Simulation summary

1. Si DB with three C nearest neighbours near the interface of SiO2/4H-SiC, polar faces, 0.8 Å into the 4H-SiC from interface 1, the Si face, (0001), of 4H-SiC against SiO2, total charge 0, reaction: Si• + H2O → Si-OH + H: RPBE (remark: one path at one site in one model; the released atom ends up bonded, not free; not checked against measurements) forward barrier height 1.40 eV, reverse activation energy 2.40 eV, ΔE = E_final − E_initial -1.00 eV